DFT results

binary-encounter-Bethe (BEB) theory on Hartree-Fock orbitals with an ωB97M-V threshold gives gaseous AlCl2(Me-amd) (name: dichloro(N,N'-dimethylacetamidinato)aluminium) (remark: not checked against measurements) a total electron ionization (EI) cross-section maximum of 21.8 Å² and an electron energy at the peak of the ionisation cross section of 74 eV.